First-principles data

| crystal | case | theory | remark | result |
|---|---|---|---|---|
| clean Si(111)-2×2 with adatoms | band of the bend of SiH bonded to four Si (2 modes per cell) at the reacting site after the step SnH4(g) → SnH3* + H* (at an adatom and the nearest rest atom (bare Si and bare Si)), 1.5 nm² cell | PBEsol | not checked against measurements; the product may have lower forms; rough, from few k-points | infrared band strength per cell, summed over the two in-plane axes 630 km/mol |
| OH-terminated α-cristobalite SiO2(101) with 4.9 single Si-OH groups per nm² | band of the O-H stretch of weakly hydrogen-bonded OH bonded to Si (the lower in wavenumber of 2 such; one mode per cell) at the reacting site after the step Hf-O-H* + HfCl4 → Hf-O-HfCl3* + HCl (earlier: HfCl4 binds at O-H and loses Cl as HCl, then H2O replaces the grafted group's Cl with OH, releasing HCl (three times)), 1.6 nm² cell | PBEsol | not checked against measurements; the product may have lower forms | infrared intensity I_⊥ (per cell, field perpendicular to the surface plane) 310 km/mol |